| formula | system | functional | remark | result |
|---|---|---|---|---|
| unsupported (100)-oriented slab of 6 cation layers from the P42/mnm body-centred tetragonal polymorph of ZnO | indexed on a 5.5 × 5.5 × 3.3 Å cell, 2×1 cell, with 4 H2O taken up on each face per 36 Å² cell | r2SCAN+rVV10 | not checked against measurements; some molecules are loosely bound and turn easily; sensitive to the arrangement of H | magnitude of the difference between its faces' vacuum levels 0.00 eV; change in ionisation energy from the bare film (from the bulk band edge, mean of both faces) -0.23 eV |
| isolated slab with 3 metal-atom layers built from bulk P21/c Hf0.5Zr0.5O2 in the (101) orientation | Hf and Zr in alternate planes, bare | r2SCAN on r2SCAN+rVV10 geometries | not checked against measurements; the film left that phase as it relaxed, and what it became depends on the search | magnitude of the difference between its faces' vacuum levels 0.11 eV |
| free-standing HfO2 slab (parent phase: tetragonal P42/nmc, orientation: (101), cation layers: 8) | indexed on a 3.6 × 3.6 × 5.2 Å cell, with 4 H2O taken up on each face per 45 Å² cell | LDA on r2SCAN+rVV10 geometries | not checked against measurements; it may have no barrier to the lower form; sensitive to the arrangement of H; only metastable | magnitude of the difference between its faces' vacuum levels 0.00 eV |
| free-standing GeO2(110) thin film (rutile, P42/mnm, 4 cation layers) | 2×1 cell, with 2 HF taken up on each face per 36 Å² cell | r2SCAN+rVV10 | not checked against measurements; sensitive to the arrangement of H | magnitude of the difference between its faces' vacuum levels 0.00 eV; change in ionisation energy from the bare film (from the bulk band edge, mean of both faces) -0.39 eV |